Calculated properties

hydroxylated α-cristobalite SiO2(101) with 4.9 single silanols per nm², reaction O-Co(acac)2* + H2O → O-Co(OH)(acac)* + Hacac (co-reactant's ligand exchange; following O-H* + Co(acac)3 → O-Co(acac)2* + Hacac; the grafted Co is bonded to one O and one OH of the surface), 1.63 nm² cell by RPBE//r²SCAN+rVV10 (remark: r2SCAN+rVV10 missed its lab check on barriers; a lower path may exist; a spin crossing wasn't calculated; a structure isn't fully relaxed) → ΔE‡ measured from the infinitely separated reactants 0.61 eV